First-principles data

crystal	system	method	remark	back-bond scission count per cell
AlN(0001), with NH2 on three in four of the top Al atoms and NH3 on the rest, after adsorbing 6.0 HF per nm²	1.00 nm² cell	r2SCAN+rVV10	the polar slab has an unscreened field	0.0
monolayer MoS2, after replacing 8.6 S per nm² by 2 O each	1.40 nm² cell	r2SCAN+rVV10	a rebuilt layer, which a real surface needn't reach	6
bixbyite-type In2O3(111) with 0.6 HF per nm² adsorbed on the clean surface	1.78 nm^2 surface supercell	r2SCAN+rVV10	-	0.0
anatase TiO2(101) following replacement of oxygen by bromine on the bare surface, 0.9 O/nm² removed and 2 Br added per O	1.16 nm^2 surface supercell	r2SCAN+rVV10	-	0.0
H-covered NiAl(110) at a coverage of 17.3 H atoms/nm², starting from the clean surface	0.92 nm^2 surface supercell	r2SCAN+rVV10	-	0.0
S-covered Al(111) at a coverage of 14.5 S atoms/nm², starting from the clean surface	0.83 nm^2 surface supercell	r2SCAN+rVV10	a rebuilt layer, which a real surface needn't reach	51
initially bare wurtzite ZnO(10-10) with 0.7 O/nm² each replaced by 2 Cl	1.34 nm^2 surface supercell	r2SCAN+rVV10	-	0.0
Si(110) bearing one H per top Si atom, following adsorption of 3.2 HCl per nm²	1.25 nm^2 surface supercell	r2SCAN+rVV10	a rebuilt layer, which a real surface needn't reach	4
F-covered Cu(111) at a coverage of 1.5 F atoms/nm², starting from the clean surface	0.66 nm^2 surface supercell	r2SCAN+rVV10	-	0.0
initially clean, siloxane-capped alpha-quartz SiO2(0001) after adsorption of 4.9 × 10¹⁴ HCl molecules/cm²	1.44 nm^2 surface supercell	r2SCAN+rVV10	a rebuilt layer, which a real surface needn't reach	14
initially bare monoclinic ZrO2(-111), after adsorbing 3.0 HBr per nm²	1.33 nm² cell	r2SCAN+rVV10	a rebuilt layer, which a real surface needn't reach	2
a rearranged form of hydroxylated hexagonal La2O3(0001), with OH, after replacing 10.0 OH per nm² by Br	1.20 nm² cell	r2SCAN+rVV10	a rebuilt layer, which a real surface needn't reach	9
initially bare amorphous InGaZnO4, after replacing 12.0 O per nm² by S	1.16 nm² cell	r2SCAN+rVV10	a rebuilt layer, which a real surface needn't reach; one patch of a glass that a learned potential made; the slab may be too thin	2
Si0.5Ge0.5(100)-(2×1), with one H on each dimer atom, after replacing 6.5 H per nm² by Br	1.23 nm^2 surface supercell	r2SCAN+rVV10	one random arrangement of the alloy	0.0
initially bare α-Al2O3(0001), after replacing 7.3 O per nm² by 2 F each	1.37 nm² cell	r2SCAN+rVV10	a rebuilt layer, which a real surface needn't reach	1
a-Si3N4 with mixed NH2/NH termination (restructured, 0.9 NH2 groups/nm² exchanged for F)	1.16 nm^2 surface supercell	r2SCAN+rVV10	one patch of a glass that a learned potential made	0.0